[PET-OMat-S (machine-learned potential)] SiGe4C (P3m1): lowest optical phonon at the zone centre (negative if imaginary) = 63.15 cm⁻¹
[PBEsol] Ga2Cs2SeTe3 (No. 5): lowest optical phonon at the zone centre (negative if imaginary) = 27.10 cm⁻¹, mean electronic relative permittivity = 6.784, long-wavelength refractive index (mean over directions) = 2.605
[PBEsol] Sc2CuAuO4 (No. 187), at a pressure of 4 GPa: lowest optical phonon at the zone centre (negative if imaginary) = 42.82 cm⁻¹
[r²SCAN] In4SSe (No. 12): lowest optical phonon at the zone centre (negative if imaginary) = 38.40 cm⁻¹
[PET-OMAD-S (machine-learned potential)] TaW4 (R-3m): lowest optical phonon at the zone centre (negative if imaginary) = 152.0 cm⁻¹
[r²SCAN] Mn5Fe (P-62m): lowest optical phonon at the zone centre (negative if imaginary) = -127.6 cm⁻¹
[PET-OMAD-S (machine-learned potential)] Mo3NbHf2 (No. 166): lowest optical phonon at the zone centre (negative if imaginary) = 125.2 cm⁻¹
[optPBE-vdW] IrTa2 (No. 139): lowest optical phonon at the zone centre (negative if imaginary) = 105.6 cm⁻¹
[PBEsol] RaSrSeTe (R3m): lowest optical phonon at the zone centre (negative if imaginary) = 68.03 cm⁻¹, mean electronic relative permittivity = 5.872, long-wavelength refractive index (mean over directions) = 2.423, birefringence (extraordinary less ordinary index) = 0.012
[PET-MAD-S 1.6 (machine-learned potential)] InGa3PSb3 (Amm2): lowest optical phonon at the zone centre (negative if imaginary) = 30.57 cm⁻¹, mean lattice thermal conductivity at 300 K = 7.586 W/(m K), mean lattice thermal conductivity at 300 K with a single isotope of each element = 7.663 W/(m K)
[MACE-MPA-0 (machine-learned potential)] Pt2AsTe (No. 187): lowest optical phonon at the zone centre (negative if imaginary) = 38.99 cm⁻¹
[PBEsol] PtPb2 (Fm-3m): lowest optical phonon at the zone centre (negative if imaginary) = 95.39 cm⁻¹